Ca4MgAg [P4/mmm], In substituting for Mg, 11.1% In by r²SCAN -> density of states within about 0.4 eV of the Fermi energy 0.825 states/eV per atom